| Compound | Space group | Functional | Result |
|---|---|---|---|
| CaFS2Sn | P4/nmm, tetragonal | r2SCAN+rVV10 | elastic constant (C11) 140 GPa; elastic constant (C12) 43.7 GPa; elastic constant (C13) 34.1 GPa; elastic constant (C33) 59.1 GPa; elastic constant (C44) 19.4 GPa; elastic constant (C66) 44.6 GPa |
| NaMnInCl4 | P21/m | r2SCAN+U+rVV10 | field gradient Vzz (Na) -0.47 ×10²¹ V/m²; field gradient's asymmetry (Na) 0.59; quadrupole coupling size (Na) 1.18 MHz; highest NQR line (Na) 0.622 MHz; field gradient Vzz (Mn) -1.93 ×10²¹ V/m²; field gradient's asymmetry (Mn) 0.56 |